Computed values

Calculations on NbAgZn6 (space group P4/mmm) with r²SCAN yield a Nb 4d projected DOS at the Fermi level (states/eV per Nb atom) of 1.10, an Ag 4d projected DOS at the Fermi level (states/eV per Ag atom) of 0.079 and a Zn 3d projected DOS at the Fermi level (states/eV per Zn atom) of 0.012.
With r²SCAN, we obtain for MnPd6Ag3 (space group P21/m) a Mn 3d projected DOS at the Fermi level (states/eV per Mn atom) of 0.083, a Pd 4d projected DOS at the Fermi level (states/eV per Pd atom) of 0.47 and an Ag 4d projected DOS at the Fermi level (states/eV per Ag atom) of 0.054.
With r²SCAN, we obtain for Sc4InBiO (space group Cmcm) a Sc 3d projected DOS at the Fermi level (states/eV per Sc atom) of 0.70, an In 5s projected DOS at the Fermi level (states/eV per In atom) of 0.011, an In 5p projected DOS at the Fermi level (states/eV per In atom) of 0.25, a Bi 6s projected DOS at the Fermi level (states/eV per Bi atom) of 0.008, a Bi 6p projected DOS at the Fermi level (states/eV per Bi atom) of 0.096 and an O 2p projected DOS at the Fermi level (states/eV per O atom) of 0.039.
Calculations on PtIn5 (space group I4/mcm) with r²SCAN yield a Pt 5d projected DOS at the Fermi level (states/eV per Pt atom) of 0.12, an In 5s projected DOS at the Fermi level (states/eV per In atom) of 0.058 and an In 5p projected DOS at the Fermi level (states/eV per In atom) of 0.12.
Calculations on Ca8NiAg2 (space group C2/m) with r²SCAN yield a Ca 3d projected DOS at the Fermi level (states/eV per Ca atom) of 0.56, a Ni 3d projected DOS at the Fermi level (states/eV per Ni atom) of 0.13 and an Ag 4d projected DOS at the Fermi level (states/eV per Ag atom) of 0.020.
With r²SCAN, we obtain for Na2US3 (space group C2/m) a U 6d projected DOS at the Fermi level (states/eV per U atom) of 0.051, a U 5f projected DOS at the Fermi level (states/eV per U atom) of 0.77 and a S 3p projected DOS at the Fermi level (states/eV per S atom) of 0.033.
With r²SCAN, we obtain for Nb13Rh3 (space group Amm2) a Nb 4d projected DOS at the Fermi level (states/eV per Nb atom) of 0.67 and a Rh 4d projected DOS at the Fermi level (states/eV per Rh atom) of 0.57.
Calculations on Zr3Te (space group I-4) with r²SCAN yield a Zr 4d projected DOS at the Fermi level (states/eV per Zr atom) of 0.80, a Te 5s projected DOS at the Fermi level (states/eV per Te atom) of 0.014 and a Te 5p projected DOS at the Fermi level (states/eV per Te atom) of 0.068.
Calculations on Mo3IrB3 (space group Cmcm) with r²SCAN yield a Mo 4d projected DOS at the Fermi level (states/eV per Mo atom) of 0.85, an Ir 5d projected DOS at the Fermi level (states/eV per Ir atom) of 0.63 and a B 2p projected DOS at the Fermi level (states/eV per B atom) of 0.094.
With r²SCAN, we obtain for Ni12CuGa3 (space group P4/mmm) a Ni 3d projected DOS at the Fermi level (states/eV per Ni atom) of 0.66, a Cu 3d projected DOS at the Fermi level (states/eV per Cu atom) of 0.36, a Ga 4s projected DOS at the Fermi level (states/eV per Ga atom) of 0.11 and a Ga 4p projected DOS at the Fermi level (states/eV per Ga atom) of 0.15.
With r²SCAN, we obtain for Ca5Ga2Ge5 (space group C2/m) a Ca 3d projected DOS at the Fermi level (states/eV per Ca atom) of 0.27, a Ga 4s projected DOS at the Fermi level (states/eV per Ga atom) of 0.015, a Ga 4p projected DOS at the Fermi level (states/eV per Ga atom) of 0.33, a Ge 4s projected DOS at the Fermi level (states/eV per Ge atom) of 0.012 and a Ge 4p projected DOS at the Fermi level (states/eV per Ge atom) of 0.34.
Calculations on Y8Rh5C12 (space group C2/m) with r²SCAN yield an Y 4d projected DOS at the Fermi level (states/eV per Y atom) of 0.24, a Rh 4d projected DOS at the Fermi level (states/eV per Rh atom) of 0.23 and a C 2p projected DOS at the Fermi level (states/eV per C atom) of 0.11.
With r²SCAN, we obtain for RuZn4 (space group I4/m) a Ru 4d projected DOS at the Fermi level (states/eV per Ru atom) of 0.58 and a Zn 3d projected DOS at the Fermi level (states/eV per Zn atom) of 0.007.
With r²SCAN, we obtain for Sc7SiS5 (space group Cmcm) a Sc 3d projected DOS at the Fermi level (states/eV per Sc atom) of 0.99, a Si 3p projected DOS at the Fermi level (states/eV per Si atom) of 0.098 and a S 3p projected DOS at the Fermi level (states/eV per S atom) of 0.060.
Calculations on Y20Si12C (space group P2/m) with r²SCAN yield an Y 4d projected DOS at the Fermi level (states/eV per Y atom) of 0.72, a Si 3p projected DOS at the Fermi level (states/eV per Si atom) of 0.10 and a C 2p projected DOS at the Fermi level (states/eV per C atom) of 0.15.
With r²SCAN, we obtain for MnP-type PdGe (space group Pnma) a Pd 4d projected DOS at the Fermi level (states/eV per Pd atom) of 0.17, a Ge 4s projected DOS at the Fermi level (states/eV per Ge atom) of 0.073 and a Ge 4p projected DOS at the Fermi level (states/eV per Ge atom) of 0.25.
With r²SCAN, we obtain for Ba3Bi2ZnO9 (space group P-3m1) a Ba 5d projected DOS at the Fermi level (states/eV per Ba atom) of 0.003, a Bi 6s projected DOS at the Fermi level (states/eV per Bi atom) of 0.005, a Bi 6p projected DOS at the Fermi level (states/eV per Bi atom) of 0.003, a Zn 3d projected DOS at the Fermi level (states/eV per Zn atom) of 0.12 and an O 2p projected DOS at the Fermi level (states/eV per O atom) of 0.14.
Calculations on MnZn2Ga (space group P4/mmm) with r²SCAN yield a Mn 3d projected DOS at the Fermi level (states/eV per Mn atom) of 0.59, a Zn 3d projected DOS at the Fermi level (states/eV per Zn atom) of 0.009, a Ga 4s projected DOS at the Fermi level (states/eV per Ga atom) of 0.061 and a Ga 4p projected DOS at the Fermi level (states/eV per Ga atom) of 0.25.
With r²SCAN, we obtain for Sr2Zn3In (space group Cm) a Sr 4d projected DOS at the Fermi level (states/eV per Sr atom) of 0.63, a Zn 3d projected DOS at the Fermi level (states/eV per Zn atom) of 0.005, an In 5s projected DOS at the Fermi level (states/eV per In atom) of 0.027 and an In 5p projected DOS at the Fermi level (states/eV per In atom) of 0.47.
Calculations on VMoIr6 (space group P-6m2) with r²SCAN yield a V 3d projected DOS at the Fermi level (states/eV per V atom) of 0.63, a Mo 4d projected DOS at the Fermi level (states/eV per Mo atom) of 0.55 and an Ir 5d projected DOS at the Fermi level (states/eV per Ir atom) of 0.42.
Calculations on Fe2HfSi (space group Cmcm) with r²SCAN yield a Fe 3d projected DOS at the Fermi level (states/eV per Fe atom) of 0.63, a Hf 5d projected DOS at the Fermi level (states/eV per Hf atom) of 0.40 and a Si 3p projected DOS at the Fermi level (states/eV per Si atom) of 0.10.
With r²SCAN, we obtain for Ba3Sc2TaO9 (space group P-3m1) a Ba 5d projected DOS at the Fermi level (states/eV per Ba atom) of 0.032, a Sc 3d projected DOS at the Fermi level (states/eV per Sc atom) of 0.014, a Ta 5d projected DOS at the Fermi level (states/eV per Ta atom) of 0.005 and an O 2p projected DOS at the Fermi level (states/eV per O atom) of 0.47.
Calculations on Ti2Co3Ga (space group P-3m1) with r²SCAN yield a Ti 3d projected DOS at the Fermi level (states/eV per Ti atom) of 0.39, a Co 3d projected DOS at the Fermi level (states/eV per Co atom) of 0.21, a Ga 4s projected DOS at the Fermi level (states/eV per Ga atom) of 0.012 and a Ga 4p projected DOS at the Fermi level (states/eV per Ga atom) of 0.26.
With r²SCAN, we obtain for CuMn2S4 (space group Fd-3m) a Cu 3d projected DOS at the Fermi level (states/eV per Cu atom) of 0.19, a Mn 3d projected DOS at the Fermi level (states/eV per Mn atom) of 0.43 and a S 3p projected DOS at the Fermi level (states/eV per S atom) of 0.35.
Calculations on CaAg2InS4 (space group I-42m) with r²SCAN yield an Ag 4d projected DOS at the Fermi level (states/eV per Ag atom) of 0.16, a Ca 3d projected DOS at the Fermi level (states/eV per Ca atom) of 0.006, an In 5s projected DOS at the Fermi level (states/eV per In atom) of 0.007, an In 5p projected DOS at the Fermi level (states/eV per In atom) of 0.024 and a S 3p projected DOS at the Fermi level (states/eV per S atom) of 0.20.
With r²SCAN, we obtain for ScZn2 (space group P63/mmc) a Sc 3d projected DOS at the Fermi level (states/eV per Sc atom) of 1.64 and a Zn 3d projected DOS at the Fermi level (states/eV per Zn atom) of 0.017.
Calculations on Sc5Au2 (space group Ibam) with r²SCAN yield a Sc 3d projected DOS at the Fermi level (states/eV per Sc atom) of 0.50 and an Au 5d projected DOS at the Fermi level (states/eV per Au atom) of 0.053.
With r²SCAN, we obtain for Ca4Mg2Zn3 (space group C2/m) a Ca 3d projected DOS at the Fermi level (states/eV per Ca atom) of 0.83 and a Zn 3d projected DOS at the Fermi level (states/eV per Zn atom) of 0.006.
With r²SCAN, we obtain for Ti9O2N4 (space group P-3c1) a Ti 3d projected DOS at the Fermi level (states/eV per Ti atom) of 0.60, an O 2p projected DOS at the Fermi level (states/eV per O atom) of 0.089 and a N 2p projected DOS at the Fermi level (states/eV per N atom) of 0.073.
With r²SCAN, we obtain for CoPt2 (space group Cm) a Co 3d projected DOS at the Fermi level (states/eV per Co atom) of 0.89 and a Pt 5d projected DOS at the Fermi level (states/eV per Pt atom) of 0.55.
Calculations on Na3CuSb3 (space group C2/m) with r²SCAN+rVV10 yield a Cu 3d projected DOS at the Fermi level (states/eV per Cu atom) of 0.14, a Sb 5s projected DOS at the Fermi level (states/eV per Sb atom) of 0.015 and a Sb 5p projected DOS at the Fermi level (states/eV per Sb atom) of 0.43.
Calculations on Mn8O13F3 (space group P1) with r²SCAN+U yield a Mn 3d projected DOS at the Fermi level (states/eV per Mn atom) of 0.073, an O 2p projected DOS at the Fermi level (states/eV per O atom) of 0.038 and a F 2p projected DOS at the Fermi level (states/eV per F atom) of 0.018.